Computed values

When V_O defect in amorphous InGaZnO4 generated with a cooling rate of 270 K/ps (number of atoms: 168, sample index: 4, Fermi level: CBM, reference: ½O2) is calculated with HSE06 hybrid DFT (remark: a learned potential made the glass; not checked against measurements), the formation energy at the most stable site in charge state +2 is 1.74 eV and the formation energy at the most stable site in charge state 0 is 2.61 eV.

We ran r2SCAN meta-GGA on oxygen vacancy in amorphous In–Zn–O (In:Zn = 1:1) (number of atoms: 162, sample index: 1, Fermi level: CBM, reference: ½O2) (remark: a learned potential made the glass; not checked against measurements; corrected for the glass's own relaxation) and found that its formation energy at the most stable site in charge state +2 is 1.55 eV.